Computed values

formula; space group; functional; volume [Å³/atom]
cubic HgMg3S4; P-43m; r²SCAN+rVV10; 23
tetragonal GaBe2CuTe4; I-4; r²SCAN+rVV10; 24